Simulation summary

With optB86b-vdW, we obtain for tetragonal V-Cu compound VCu (space group P4/mmm, tetragonal) (lattice fixed to that of VPt) a D(E) averaged from about 0.2 eV below to about 0.2 eV above EF of 1.395 states/eV per atom and a Fermi-surface average of vF of 3.048 10⁵ m/s.